First-principles data

CsPt3Ga4 in P4/mmm, (001) surface by r2SCAN+rVV10 → WF 1.6 eV
Ir5Si4 in P2/m, (210) slab by DFT-r2SCAN → WF 5.1 eV
V2Te3 in C2/m, (100) surface by r2SCAN+rVV10 → WF 5.0 eV
HfWN2 in P63/mmc, (10-14) slab by DFT-r2SCAN → WF 3.5 eV
PtIn in P6/mmm, (0001) slab by DFT-r2SCAN → WF 4.3 eV
RhAl in Pnma, (010) surface by DFT-r2SCAN → WF 4.2 eV
LuNi in Pm-3m, (221) slab, no spin by DFT-r2SCAN → WF 3.3 eV
PdAgBi in P63/mmc, (10-12) surface by r2SCAN+rVV10 → WF 4.3 eV
Ti2Cr2ZnSi7 in C2/c, (110) slab by DFT-r2SCAN → WF 4.5 eV
Ti2RuIr2Ge2 in I-42d, (110) slab by DFT-r2SCAN → WF 4.3 eV
HfZr2WC4 in R-3m, (01-18) slab by DFT-r2SCAN → WF 3.5 eV
BaPtSi in P213, (110) surface by DFT-PBEsol → WF 2.3 eV
ReOs3Ir3 in P63/m, (21-31) slab by DFT-r2SCAN → WF 5.3 eV
Ti4AlO2 in P63/mmc, (20-21) slab by DFT-r2SCAN → WF 3.6 eV
TiAuGa2 in P4/mmm, (101) slab by DFT-r2SCAN → WF 4.3 eV
TiTa4Re4Os in R-3m, (10-10) slab by DFT-r2SCAN → WF 4.1 eV